Computed values

bare TiN(100) against amorphous SiO$_2$ terminated by 4.1 OH per nm², initial uptake of bis(tert-butylimido)bis(dimethylamido)molybdenum after the inhibitor butanal (100 Pa; a layer with a one-molecule gap in each cell wherever it stays), 10 Pa precursor partial pressure by transition-state theory on r2SCAN+rVV10 (no better than guessing on published processes) (remark: this method missed its lab check on sticking probabilities; first steps on ideal surfaces, not a film's selectivity; one patch of a glass that a learned potential made; the limits are for a further step that takes 1 s or no time; the slab has a lower form; this approach missed its lab check on selectivity; uptake on SiO2 may be too high; uptake on TiN(100) is rough) => lower limit of log10 of the uptake rate on TiN(100) over that on SiO2 (250 °C) -25.0, lower limit of log10 of the uptake rate on TiN(100) over that on SiO2 (350 °C) -24.6, upper limit of log10 of the uptake rate on TiN(100) over that on SiO2 (250 °C) -23.6, upper limit of log10 of the uptake rate on TiN(100) over that on SiO2 (350 °C) -21.6